Simulation summary

Na2TlBr5 [Cmcm] by r2SCAN+rVV10 shifted to the HSE06 gap => calculated onset above band gap 0.10 eV, onset of direct absorption at 10 per μm 2.52 eV, direct absorption at 589 nm 5.5 per μm, efficiency of an ideal solar cell 0.5 μm thick by direct absorption 27.4 %
AgHgGaBr4 [I-4] by r2SCAN+rVV10 shifted to the HSE06 gap => calculated onset above band gap 0.55 eV, onset of direct absorption at 10 per μm 3.38 eV, direct absorption at 589 nm 0.00 per μm, efficiency of an ideal solar cell 0.5 μm thick by direct absorption 4.3 %